Computed values

PBE+D3(BJ) predicts that hexagonal NbBiSe2Te2 in No. 187 has a N(E) within ~0.2 eV of E_F of 0.677 states/eV per atom.

LDA predicts that TaW4C5 in P-6m2 has a N(E) within ~0.2 eV of E_F of 0.261 states/eV per atom.

GGA-PBE predicts that MnP-type NiSi in Pnma (at 8 GPa) has a N(E) within ~0.2 eV of E_F of 0.254 states/eV per atom.

GGA-PBE gives orthorhombic W3GeSi5 in No. 44 (remark: doubtful) a N(E) within ~0.2 eV of E_F of 0.109 states/eV per atom.

GGA-PBE gives MgOsO3 in R-3 a N(E) within ~0.2 eV of E_F of 0.450 states/eV per atom and a maximum local spin moment of 0.836 μB.

GGA-PBE predicts that cubic MnCoLa2O6 in No. 225 (remark: doubtful) has a N(E) within ~0.2 eV of E_F of 0.185 states/eV per atom and a spin polarisation near the Fermi level of 20.26 %.

LDA predicts that trigonal GaCBr in No. 164 has a N(E) within ~0.2 eV of E_F of 0.140 states/eV per atom.

r²SCAN gives monoclinic InPtRuSb in No. 8 a N(E) within ~0.2 eV of E_F of 0.413 states/eV per atom.